First-principles data

Task: estimate the HISS result for La incorporated on the Ta sublattice (La_Ta) in TaMoN (space group P4/nmm) (sublattice concentration 1/8).
Answer: DOS within ~0.4 eV of E_F 0.189 states/eV per atom

Q: What does DFT-HSE06 give for the (11-20) surface of SrAg2Te2 (space group P-3m1) (11.6 Å film)?
A: The mean nearest-neighbour (NN) spacing is 2.902 Å, the slab thickness d between the centres of the outermost atoms is 9.754 Å and the shortest interatomic distance is 2.757 Å.

Q: What does HISS give for the FeCoSi(010) surface (space group Pnma) (7.4 Å thick film)?
A: The calculated band gap E_g is 0.00 eV.

Task: estimate the DFT-r2SCAN result for the Bi5Se8(001) surface (space group F-43m) (6.0 Å thick film).
Answer: work function φ 5.21 eV

Task: estimate the r2SCAN+rVV10 result for SrNiCu2 (space group R-3m).
Answer: heat of formation -0.01 eV atom⁻¹

Task: estimate the DFT-r2SCAN result for Sr3AsSb (space group Pmmn).
Answer: m_e* 0.50 mₑ

Q: What does DFT-r2SCAN give for Ta substituting for Sc (14-fold site) in Sc4PtPd2Zn (space group R-3m) (1 in 16)?
A: The unit-cell edge length a is 4.647 Å, the unit cell dimension c is 23.01 Å, the average nearest-neighbor distance at the 14-coordinate dopant site is 3.006 Å and the relative change in volume per atom is -0.252 %.

Q: What does DFT-PBEsol give for Sb incorporated on the Sn sublattice (Sb_Sn) (site 2 of 2) in AgCu5Sn2 (space group Pmm2) (25% Sb substitution)?
A: The DOS within ~0.4 eV of E_F is 0.244 states/eV per atom.

Task: estimate the HISS result for the CsRbBr2F2(100) surface (space group I4mm) (8.3 Å thick film).
Answer: ionization potential 5.99 eV

Q: What does DFT-HSE06 give for the Zr2PtSi2(100) surface (space group P4/mbm) (6.3 Å thick film) (remark: doubtful: it includes the strain energy of another functional's geometry)?
A: The γ_surf is 2.01 J/m^2.

Task: estimate the DFT-HSE06 result for SrCaPtAu (space group F-43m) (remark: doubtful: it includes the strain energy of another functional's geometry).
Answer: heat of formation -0.75 eV atom⁻¹

Task: estimate the mBJ result for chalcopyrite CdGeAs2.
Answer: m_h* (harmonic average over directions) 0.112 mₑ
Measurements on it find a hole mass of 0.3 m_e (chalcopyrite, 300 K).

Task: estimate the DFT-HSE06 result for the (100) surface of Fe3Pt4Ni2 (space group C2/m) (11.8 Å film).
Answer: calculated band gap E_g 0.00 eV

Q: What does DFT-r2SCAN give for the TiWCr2N2(110) surface (space group P4mm) (8.3 Å thick film)?
A: The DOS within ~0.2 eV of E_F is 0.397 states/eV per atom.

Task: estimate the DFT-r2SCAN result for the Ca6Sn2O(111) surface (space group Fm-3m) (11.2 Å thick film).
Answer: mean nearest-neighbour (NN) spacing 2.634 Å, slab thickness d between the centres of the outermost atoms 8.473 Å and shortest interatomic distance 2.401 Å

Q: What does DFT-r2SCAN give for the Pb2SnSSe2(100) surface (space group Imm2) (4.2 Å thick film)?
A: The γ_surf is 0.18 J/m^2.

Task: estimate the DFT-HSE06 result for Cs2NbClI5 (space group I4mm) (remark: doubtful: it includes the strain energy of another functional's geometry).
Answer: heat of formation -1.25 eV atom⁻¹

Task: estimate the DFT-PBEsol result for SrIrCoO6 (space group P312).
Answer: lowest optical-branch frequency at the BZ center (negative for an imaginary mode) 112.8 cm^-1

Task: estimate the DFT-PBEsol result for neutral antisite Ge on the Zn sublattice (Ge_Zn) in Au4ZnGe (space group Fddd) (36-atom supercell, elemental reference states).
Answer: defect formation energy 0.42 eV

Q: What does MACE-MPA-0 (machine-learned potential) give for Sn substituting for Nb in LiNbO2 (space group P63/mmc) (1 in 8)?
A: The ΔE_sub is 4.23 eV.

Q: What does DFT-r2SCAN give for Hf incorporated on the Ti sublattice (Hf_Ti) in Ti2CoPd (space group P4/mmm) (sublattice concentration 1/16) (remark: doubtful)?
A: The DOS within ~0.4 eV of E_F is 0.892 states/eV per atom, the spin polarisation near the Fermi level is 16.94 %, the cell spin magnetic moment is 5.375 Bohr magnetons and the maximum atom-resolved spin moment is 1.319 Bohr magnetons.

Q: What does HISS give for the Y6PSe3S2(010) surface (space group C2/m) (17.7 Å thick film)?
A: The work function φ is 2.41 eV.

Task: estimate the MS1 result for P incorporated on the C sublattice (P_C) (next to 2 Nb, 2 Ta and 2 Ti) in Ti2TaNbC4 (space group I4/mmm) (sublattice concentration 1/16).
Answer: DOS within ~0.4 eV of E_F 0.277 states/eV per atom

Task: estimate the DFT-r2SCAN result for Li incorporated on the Hg sublattice (Li_Hg) (site 2 of 2) in MgHgCdTe3 (space group P3m1) (sublattice concentration 1/6).
Answer: unit-cell edge length a 4.599 Å, unit cell dimension c 22.61 Å, average nearest-neighbor distance at the 4-coordinate dopant site 2.746 Å and relative change in volume per atom -1.018 %